Calculated properties

vdW-DF3-opt2 run on Mg3WN3 in #63, (001) face, 4.4 Å film finished: ionization energy = 3.21 eV
HSE run on PtPd6Ag in #225, Fe_Pd, 1 in 24 (remark: doubtful: the cells may be in different spin or electronic states, so their differences needn't come from the stated change) finished: substitution energy = -2.50 eV
r²SCAN run on FePt3Ni12 in #69 finished: density of states within about 0.4 eV of the Fermi level = 0.952 states/eV per atom, spin polarisation near the Fermi level = -67.67 %, largest spin moment on one atom = 3.262 μB
GGA-PBEsol run on Co2Pt in I4/mmm, (110) surface, 3.7 Å film finished: work function = 5.17 eV
HSE run on SrBiO3, (11-20) film, about 12 Å thick (on the ordered crystal's own axes), with S for the outermost O finished: ionization energy = 6.82 eV
r²SCAN run on K3BP2 in C2/c, neutral B vacancy, 24-atom cell finished: computed gap between filled and empty levels = 0.352 eV
HSE12s run on Pd8Ga2Ge in #71, neutral O_i, 33-atom cell finished: density of states within about 0.4 eV of the Fermi level = 0.265 states/eV per atom
r²SCAN run on PtAg8 in #139, (001) face, 6.0 Å film finished: mean distance to the nearest neighbour = 2.819 Å, distance between the film's outermost nuclei = 4.154 Å, shortest distance between two atoms = 2.806 Å
r2SCAN+rVV10 run on anatase TiO2 in I41/amd, Se substituting for O, 1 in 20 (remark: doubtful: it includes the strain energy of another functional's geometry) finished: substitution energy = 5.51 eV
PET-OMat-S (machine-learned potential) run on Au8AgZn5 in I-4, Mg substituting for Zn (site 1 of 2), 1 in 10 finished: substitution energy = -0.60 eV
HSE run on ScRu2Bi, (110) thin film, about 9 Å thick finished: work function = 3.98 eV
HSE run on RhPdZnAl in #99, (110) face, 10.7 Å film finished: density of states within about 0.2 eV of the Fermi level = 0.276 states/eV per atom